When AgTlTe (space group P-6m2) is calculated with optB86b-vdW (remark: doubtful: it includes the strain energy of another functional's geometry), the relative energy vs. the Pnma polymorph is 42.11 meV per atom.

When CaH2 (space group Fm-3m) is calculated with RPA@r2SCAN, the relative energy vs. the Pnma polymorph is 14.99 meV per atom.

When HfSi (space group P6_3/mmc, hexagonal) is calculated with vdW-DF3-opt2 (remark: doubtful: it includes the strain energy of another functional's geometry), the relative energy vs. the Pnma polymorph is 697.1 meV per atom.

When WP (space group P63/mmc) (started as NiAs type) is calculated with LDA (remark: doubtful: it includes the strain energy of another functional's geometry), the relative energy vs. the Pnma polymorph is 35.01 meV per atom.